Simulation summary

When an O atom (bonded to 2 Si at 1.61 to 1.64 Å with an angle of 124°; 2.4 Å into the amorphous SiO2 from the SiO2/HfO2 interface nearest the channel's lower face) in a stack of HfO2/SiO2 on strained Si0.75Ge0.25(001) with the in-plane lattice constant of Si is calculated with DFT-HSE06 (remark: one small model of the interface; the alloy is an ordered stand-in), the q_O (IAO, ground state) is -0.92 e.
When GaN (wurtzite), Sc content 25% of cation sites ((0001) film at -1% biaxial strain, one quasi-random Ga36Sc12N48 cell) is calculated with DFT-r2SCAN (remark: not checked against measurements), the piezoelectric coupling coefficient kt^2 is 4.1 %.
We ran DFT-PBEsol on interstitial Al in MgO in Fm-3m (charge +3) and found that its diagonal element of the isotropic on-site force-constant matrix of Al is 38.8 eV/Å².
We ran r²SCAN+rVV10//rev-vdW-DF2 on CH3C* → CH2C* + H* on Ni(111) (remark: not checked against measurements) and found that its reaction energy relative to isolated adsorbed species, without coadsorbate interactions is 0.14 eV.
We ran r²SCAN on HSE06 geometries on a N substitutional on O in monoclinic zirconia in P2_1/c, No. 14 (charge +2, spin 1/2, on the O site with 3 Zr at a mean 2.09 Å, about C1 symmetry, nucleus: Zr with 7 O at 2.07 to 2.30 Å, 3.13 Å from the atom with the most spin) and found that its e²qQ/h (⁹¹Zr) is -42.6 MHz and its net unpaired spin inside the atomic Voronoi polyhedron is 0.007 electrons.
We ran PBEsol ΔSCF on r²SCAN geometries on Cl on N's site in wurtzite AlN in P63mc (charge 0, atom: Al with 4 N at 1.89 to 2.06 Å, 1 Cl at 2.12 Å and 3 Al at 2.58 Å, 2.1 Å from the defect) (remark: such values missed their lab check, which had only other elements) and found that its Al 2p XPS chemical shift relative to the defect-free host is 0.02 eV.
We ran B2GP-PLYP-D3(BJ)//ωB97X-D3(BJ) on the gas-phase dissociative ionization e⁻ + SnCl(OMe) → SnCl + OCH3⁺ (rearranged) + 2 e⁻ (remark: not checked against measurements) and found that its 0 K thermochemical threshold energy is 10.68 eV.
We ran r²SCAN ΔSCF on an Al atom (bonded to 3 O at 1.76 to 1.79 Å and 1 W at 2.81 Å; 3.3 Å from the defect's centre; 2.6 Å into the amorphous Al2O3 from the electrode's outer plane) at Cl on O's site (1.8 Å into the amorphous Al2O3 from the electrode's outer plane) in a stack of W(110)/a-Al2O3/W(110) (+6.2 O/nm²) (remark: atoms' shifts narrowly missed their lab check; one small model of the interface; the stack has a lower, rebuilt form; includes a wider rearrangement of the stack; atoms move off their sites; the oxide's binding energies are probably too high) and found that its XPS binding energy of Al 2p with respect to the Fermi level, calibrated to a single experimental line is 73.48 eV.
When the reaction AsH3(g) → AsH2* + H* (dissociative adsorption; AsH2 goes to the Ga atom and H to the Ge atom) at the two atoms of one dimer (bare Ge and bare Ga) on bare germanium (001) wafer surface, 2×1 reconstructed (2.56 nm² cell) is calculated with transition-state theory on HSE06-D3(BJ)//r²SCAN+rVV10 (remark: r2SCAN+rVV10 missed its lab check on barriers; a higher saddle may lie on the way), the lg(r/s⁻¹) per free surface site, gas → TS, 1 Torr, 300 °C is 3.0, the lg(r/s⁻¹) per free surface site, gas → TS, 1 Torr, 400 °C is 3.1 and the lg(r/s⁻¹) per free surface site, gas → TS, 1 Torr, 500 °C is 3.1.
When an O atom (bonded to 1 In and 3 Zn at 1.90 to 2.32 Å) in a-InGaZnO4 obtained at a quenching rate of 3 K ps⁻¹ (defect-free, quenched sample 3) is calculated with LAK on r²SCAN geometries (remark: such values missed their lab check; a learned potential made the glass), the ¹⁷O C_Q is -1.27 MHz.
When an Ir substitutional on Al in corundum (alumina) (in its lowest form at each charge) is calculated with DFT-HSE06 (remark: not checked against measurements), the relaxation volume in charge state +2 with the Fermi level at the valence band maximum is 8.0 Å^3 and the relaxation volume for q = +2, EF at the CBM is 24.4 Å^3.
When a surface Ir atom (bonded to 9 Ir, and to Mo of the adsorbate; 0.2 Å above the adsorbate-free surface's top heavy atom) beside the adsorbed product of the step MoF6 → MoF5* + F* on bare Ir(111) (coverage 0.98 per nm²) is calculated with PBEsol ΔSCF on r²SCAN+rVV10 geometries (remark: its lab check passed, but had no case like this; the product may have lower forms), the Fermi-referenced Ir 4f7/2 XPS binding energy calibrated to a single measured peak is 60.88 eV and the Ir 4f7/2 binding energy shift relative to the substrate peak is 0.07 eV.